CuAl$_5$ intermetallic (Cmcm) | r2SCAN meta-GGA | net magnetization 0.00 μB/atom
MgCrO4 (Cmcm) | HSE06 hybrid DFT | net magnetization 0.00 μB/atom
BeHgSi$_2$As$_4$ (I-4) | r2SCAN meta-GGA | net magnetization 0.00 μB/atom
BeZnSi$_2$As$_4$ (I-4) | HSE06 hybrid DFT | net magnetization 0.00 μB/atom
lanthanum copper oxide LaCu$_2$O$_4$ (C2/c) | r²SCAN+U (remark: the magnetic order is undecided) | net magnetization 0.14 μB/atom
lanthanum thorium antimonide La$_5$Th$_3$Sb$_8$ (R-3m) | r²SCAN+rVV10 | net magnetization 0.00 μB/atom
Pd3Se2 (R32) | r²SCAN+rVV10 | net magnetization 0.00 μB/atom
Zr2NiGa3 (R-3m) | r2SCAN meta-GGA | net magnetization 0.00 μB/atom